Calculated properties

| formula | case | theory | remark | result |
|---|---|---|---|---|
| clean TiN (100) facet | (1-ethyl-1,4-cyclohexadiene)(ethylbenzene)ruthenium adsorbed on a full inhibitor layer of trimethoxy(propyl)silane (bound by Si(nPr)(OMe)3 → SiC5H13O2* + CH3O*; 1.7 per nm²), 1.78 nm² slab cell, gas phase at 10 Pa | transition-state theory on optB88-vdW//r2SCAN+rVV10 | not checked against measurements; its electronic state is in doubt; with estimated vibrations | log10 of the equilibrium fractional coverage by the intact molecule, ignoring reactions (250 °C) -7.5 |
| amorphous Al₂O₃ with 7.2×10¹⁴ OH/cm² | Mo(CO)6 adsorbed on a full inhibitor layer of hexafluoroacetylacetone (enol) (bound by Hhfac + OH* → C5HO2F6* + H2O; 2.7 per nm²), less one molecule per cell,, 1.11 nm² slab cell, gas phase at 10 Pa | transition-state theory on r2SCAN+rVV10 | not checked against measurements; one patch of a glass that a learned potential made; the slab has a lower form; with estimated vibrations | log10 of the equilibrium fractional coverage by the intact molecule, ignoring reactions (250 °C) -7.5 |
| amorphous HfO2 with 6.7 OH per nm² | tetrakis(tert-butoxo)hafnium adsorbed on a full inhibitor layer of acetic acid (bound by AcOH + OH* → C2H3O2* + H2O; 6.7 per nm²), 1.19 nm² cell, gas at 10 Pa | transition-state theory on rev-vdW-DF2//r2SCAN+rVV10 | not checked against measurements; crowded by its periodic images; one patch of a glass that a learned potential made; with estimated vibrations | log10 of the equilibrium fractional coverage by the intact molecule, ignoring reactions (250 °C) -11.0 |
| Mo (110), bare | Mo(CO)6 adsorbed on a full inhibitor layer of 1,2,4-triazole (bound by triazole → C2H3N3*; 2.6 per nm²), 1.54 nm² slab cell, gas phase at 10 Pa | transition-state theory on r2SCAN+rVV10 | not checked against measurements; with estimated vibrations | log10 of the equilibrium fractional coverage by the intact molecule, ignoring reactions (250 °C) -7.3 |
| bare W(110) | TaCl5 adsorbed on a full inhibitor layer of (dimethylamino)trimethylsilane (bound by SiMe3(NMe2) → SiC5H14N* + ½ H2; 2.0 per nm²), less one molecule per cell,, 1.48 nm² cell, gas at 10 Pa | transition-state theory on rev-vdW-DF2//r2SCAN+rVV10 | not checked against measurements; with estimated vibrations | log10 of the equilibrium fractional coverage by the intact molecule, ignoring reactions (400 °C) 0.0 |
| amorphous TiO2 with 4.1 OH per nm² | tricarbonyl(trimethylenemethane)ruthenium adsorbed on a full inhibitor layer of acetylacetone (enol) (bound by Hacac + OH* → C5H7O2* + H2O; 2.0 per nm²), less one molecule per cell,, 1.46 nm² cell, gas at 10 Pa | transition-state theory on rev-vdW-DF2//r2SCAN+rVV10 | not checked against measurements; one patch of a glass that a learned potential made; with estimated vibrations | log10 of the equilibrium fractional coverage by the intact molecule, ignoring reactions (250 °C) -8.5 |
| amorphous SiO₂ with 4.1×10¹⁴ OH/cm² | MoCl5 adsorbed on a full inhibitor layer of (3-aminopropyl)triethoxysilane (bound by APTES + H* → SiC7H18NO2* + C2H6O; 1.4 per nm²), 1.45 nm² slab cell, gas phase at 10 Pa | transition-state theory on r2SCAN+rVV10 | not checked against measurements; one patch of a glass that a learned potential made; the slab has a lower form; with estimated vibrations | log10 of the equilibrium fractional coverage by the intact molecule, ignoring reactions (400 °C) -8.6 |
| Ru (0001), bare | trichloro(cyclopentadienyl)hafnium adsorbed on a full inhibitor layer of bis(dimethylamino)dimethylsilane (bound by SiMe2(NMe2)2 → SiC6H17N2* + ½ H2; 1.9 per nm²), less one molecule per cell,, 1.57 nm² slab cell, gas phase at 10 Pa | transition-state theory on r2SCAN+rVV10 | not checked against measurements; with estimated vibrations | log10 of the equilibrium fractional coverage by the intact molecule, ignoring reactions (250 °C) 0.0 |
| amorphous Si₃N₄ with 4.3×10¹⁴ cm⁻² NH₂ and 4.3×10¹⁴ cm⁻² NH | bis(2,4-dimethylpentadienyl)ruthenium adsorbed on a full inhibitor layer of acetic acid (bound by AcOH + NH2* → C2H3O2* + NH3; 4.3 per nm²), less one molecule per cell,, 1.16 nm² slab cell, gas phase at 10 Pa | transition-state theory on rev-vdW-DF2//r2SCAN+rVV10 | not checked against measurements; one patch of a glass that a learned potential made; the slab has a lower form; with estimated vibrations | log10 of the equilibrium fractional coverage by the intact molecule, ignoring reactions (250 °C) -9.1 |
| native cobalt oxide, modelled as wurtzite CoO(0001) with 5.7 bridging OH/nm² | HfCl4 adsorbed on a full inhibitor layer of aniline (bound by aniline + OH* → C6H6N* + H2O; 3.6 per nm²), 1.40 nm² slab cell, gas phase at 10 Pa | transition-state theory on optB88-vdW//r2SCAN+rVV10 | not checked against measurements; this method nearly closes the oxide's gap; with estimated vibrations | log10 of the equilibrium fractional coverage by the intact molecule, ignoring reactions (250 °C) 0.0 |
| amorphous Ta₂O₅ with 4.7×10¹⁴ OH/cm² | bis(dimethylamino)dimethylsilane adsorbed, 1.27 nm² slab cell, gas phase at 10 Pa | transition-state theory on ωB97M-V//r2SCAN+rVV10 | not checked against measurements; one patch of a glass that a learned potential made; the slab has a lower form | log10 of the equilibrium fractional coverage by the intact molecule, ignoring reactions (250 °C) -3.9 |
| Si(100)-(2×1) with two Cl per dimer, one on each dimer atom | Ge2H6 adsorbed, 1.18 nm² slab cell, gas phase at 10 Pa | transition-state theory on HSE06-D3(BJ)//r2SCAN+rVV10 | not checked against measurements | log10 of the equilibrium fractional coverage by the intact molecule, ignoring reactions (250 °C) -9.0 |
| Co (0001), bare | MoO2Cl2 adsorbed on a full inhibitor layer of ethanol (bound by EtOH → C2H5O* + ½ H2; 5.4 per nm²), 1.47 nm² slab cell, gas phase at 10 Pa | transition-state theory on rev-vdW-DF2//r2SCAN+rVV10 | not checked against measurements; it binds more strongly between the inhibitors; rates may be too high at low temperature; the adsorbed precursor is ionized, so this holds only at about one per cell; with estimated vibrations | log10 of the equilibrium fractional coverage by the intact molecule, ignoring reactions (400 °C) -8.2 |
| bare (001) face of TiSi₂ in the C54 structure (Strukturbericht notation) | butanal adsorbed, 1.57 nm² slab cell, gas phase at 10 Pa | transition-state theory on r2SCAN+rVV10 | not checked against measurements; the adsorbed molecule has a nearly broken bond; the slab has a lower form | log10 of the equilibrium fractional coverage by the intact molecule, ignoring reactions (250 °C) 0.0 |
| Cu (111), bare | RuO4 adsorbed on a full inhibitor layer of hexanethiol (bound by HexSH → C6H13S* + ½ H2; 6.1 per nm²), less one molecule per cell,, 1.48 nm² slab cell, gas phase at 10 Pa | transition-state theory on rev-vdW-DF2//r2SCAN+rVV10 | not checked against measurements; with estimated vibrations | log10 of the equilibrium fractional coverage by the intact molecule, ignoring reactions (250 °C) 0.0 |